Formula	Symmetry	Method	ρ [g cm⁻³]	Energy relative to competing phases [meV/atom]	Atomisation energy per atom [eV atom⁻¹]	experiment
orthorhombic Rh₂S₃	Pbcn	r²SCAN	6.37	-22	4.57	density 6.4 g/cm³ (orthorhombic), cohesive energy 4.61 eV per atom